DFT results

crystal	space group	system	theory	remark	result
BaMgSiSn2	I-4m2	on the lattice of BaMgGaSn2	PBEsol+SOC	-	density of states within about 0.2 eV of the Fermi level 0.316 states/eV per atom
ScTaAg<sub>8</sub>	P4/m, #83	-	PBEsol	-	density of states within about 0.2 eV of the Fermi level 0.337 states/eV per atom; shear modulus (Hill average) 48.28 GPa; Young's modulus (Hill average) 128.9 GPa; elastic constant C11 174.4 GPa; elastic constant C12 94.23 GPa; elastic constant C13 117.5 GPa
Sr2AuO4	I4/mmm	-	WC	-	density of states within about 0.2 eV of the Fermi level 0.080 states/eV per atom
RbNaCdF<sub>6</sub>	P312, #149	-	optPBE-vdW	doubtful: a missing or small moment may come from starting with too little spin, or none	density of states within about 0.2 eV of the Fermi level 1.248 states/eV per atom
MgSn<sub>4</sub>Se<sub>5</sub>	R-3m, #166	-	HSE06	-	density of states within about 0.2 eV of the Fermi level 0.016 states/eV per atom
TaReSi	P-62m, #189	-	PBEsol	-	density of states within about 0.2 eV of the Fermi level 0.664 states/eV per atom
Hf<sub>2</sub>CrMn<sub>3</sub>	R-3m, #166	under uniaxial strain of -0.75% in the [1-100] direction	PBEsol	-	density of states within about 0.2 eV of the Fermi level 0.986 states/eV per atom; spin polarisation near the Fermi level 34.47 %; largest spin moment on one atom 0.881 μB; energy relative to the unstrained cell 0.426 meV/atom; uniaxial stress, positive in tension -1.325 GPa
Ti<sub>2</sub>Ru<sub>2</sub>NiCuAl<sub>2</sub>	P-4m2, #115	-	optB86b-vdW	-	density of states within about 0.2 eV of the Fermi level 0.719 states/eV per atom
ordered In<sub>0.6</sub>Al<sub>0.4</sub>P<sub>0.8</sub>Sb<sub>0.2</sub>	R3m, #160	(0001)-plane biaxial strain: +1.5%	LDA	-	density of states within about 0.2 eV of the Fermi level 0.034 states/eV per atom
La<sub>2</sub>NiAs<sub>2</sub>	I4/mmm, #139	-	r²SCAN	-	density of states within about 0.2 eV of the Fermi level 0.282 states/eV per atom
Ta<sub>2</sub>CrMn	P4/mmm, #123	-	SCAN	-	density of states within about 0.2 eV of the Fermi level 0.770 states/eV per atom; mean Fermi velocity 3.966 10⁵ m/s
MgSc<sub>3</sub>C	Pm-3m, #221	-	r²SCAN-L	-	density of states within about 0.2 eV of the Fermi level 1.079 states/eV per atom